aluminum zirconium selenide (AlZr4Se8) [F-43m] by r²SCAN => interband ε2 (3 eV) 6.1, interband ε2 (5 eV) 10
zirconium chromium antimonide (Zr5CrSb2) [I4/mcm] by r²SCAN => nearest neighbours (Cr–Cr) 2.78 Å, nearest neighbours (Zr–Zr) 2.78 Å, nearest neighbours (Zr–Cr) 2.85 Å, nearest neighbours (Zr–Sb) 2.91 Å
CaMo2O5(SeO3)2 [P-1] by r2SCAN+rVV10 => electrons per atom (filled shells, Mo 4d) 3.4, band centre from the valence band top (filled shells, Mo 4d) -4.09 eV, electrons per atom (filled shells, Se 4p) 2.1, band centre from the valence band top (filled shells, Se 4p) -4.70 eV, electrons per atom (filled shells, O 2p) 4.8, band centre from the valence band top (filled shells, O 2p) -2.56 eV
NaCaHoBr6 [P-31c] by r2SCAN+rVV10 => volume 31.6 Å³ per atom
intermetallic TbCu4In [F-43m] by r²SCAN => mean Bader charge (Tb) 1.50 e, mean Bader charge (Cu) -0.35 e, mean Bader charge (In) -0.11 e
Cu2NbV3(PO4)6 [P1] by r2SCAN+U => electrons per atom (filled shells, Cu 3d) 9.4, band centre from the valence band top (filled shells, Cu 3d) -2.14 eV, electrons per atom (filled shells, Nb 4d) 2.5, band centre from the valence band top (filled shells, Nb 4d) -6.49 eV, electrons per atom (filled shells, V 3d) 3.0, band centre from the valence band top (filled shells, V 3d) -2.98 eV
C18H14O4 [P-1] by r2SCAN+rVV10 shifted to the HSE06 gap => onset of direct absorption at 1 per μm 3.17 eV, calculated onset above band gap 0.41 eV, onset of direct absorption at 10 per μm 3.34 eV, direct absorption at 589 nm 0.00 per μm, efficiency of an ideal solar cell 0.5 μm thick by direct absorption 3.3 %
barium holmium iron oxide (BaHoFe2O5) [Pmma] by r2SCAN+U => mean Bader charge (Ba) 1.56 e, mean Bader charge (Ho) 2.21 e, mean Bader charge (Fe) 1.58 e, mean Bader charge (O) -1.39 e
zirconium telluride (Zr5Te4) [I4/m] by r²SCAN => elastic constant (C16) 6.7 GPa
potassium silver hafnium sulfide (KAgHfS3) [P21/m] by r2SCAN shifted to the HSE06 gap => refractive index at long wavelengths 2.42, electronic permittivity 5.87, refractive index at 589 nm 2.62, birefringence at long wavelengths 0.221, birefringence at 589 nm 0.313, onset of direct absorption at 1 per μm 2.55 eV
C2H7N9O3 [P-1] by r2SCAN+rVV10 => electrons per atom (filled shells, N 2p) 3.1, band centre from the valence band top (filled shells, N 2p) -5.25 eV
intermetallic IrZn2Al [I4/mmm] by r²SCAN => nearest neighbours (Ir–Al) 2.60 Å, nearest neighbours (Zn–Zn) 2.60 Å
intermetallic Au3GaAl [Pmmn] by r²SCAN => electrons per atom (filled shells, Au 5d) 9.6, band centre from the Fermi level (filled shells, Au 5d) -5.25 eV, electrons per atom (filled shells, Ga 4s) 1.5, band centre from the Fermi level (filled shells, Ga 4s) -6.40 eV, electrons per atom (filled shells, Ga 4p) 2.3, band centre from the Fermi level (filled shells, Ga 4p) -3.96 eV
intermetallic HfRh4 [I4/m] by r²SCAN => interband ε2 (0.5 eV) 115, interband ε2 (0.75 eV) 99, interband ε2 (1 eV) 67, interband ε2 (1.25 eV) 55, interband ε2 (1.5 eV) 60, interband ε2 (2 eV) 42
titanium tin nitride (Ti5Sn2N3) [R-3m] by r²SCAN => interband ε2 (0.5 eV) 75, interband ε2 (0.75 eV) 67, interband ε2 (1 eV) 43, interband ε2 (1.25 eV) 36, interband ε2 (1.5 eV) 22, interband ε2 (2 eV) 19
zirconium cobalt phosphide (Zr6CoP2) [P-62m] by r²SCAN => volume 18.5 Å³ per atom